DFT results

magnesium cadmium tin phosphide MgCdSn<sub>2</sub>P<sub>4</sub> in I-4, #82 | HSE06+D3 | formation energy per atom: -0.25 eV/atom
K2ThTe3 in C2/m | HSE06 | formation energy per atom: -1.43 eV/atom
hafnium niobium carbide HfNb<sub>2</sub>C<sub>3</sub> in P-3m1, #164 | r2SCAN | formation energy per atom: -0.81 eV/atom
HfLaSbO<sub>6</sub> in P312, #149 | r2SCAN | formation energy per atom: -2.96 eV/atom
beryllium aluminum sulfide BeAl<sub>2</sub>S<sub>4</sub> in I-4, #82 | r2SCAN | formation energy per atom: -1.24 eV/atom
SnHgCuAgS<sub>4</sub> in I-4, #82 | HSE06 | formation energy per atom: -0.36 eV/atom
AgZn2InPo4 in I-4 | r2SCAN | formation energy per atom: -0.25 eV/atom
YSc4O in Cmcm | r2SCAN | formation energy per atom: -0.94 eV/atom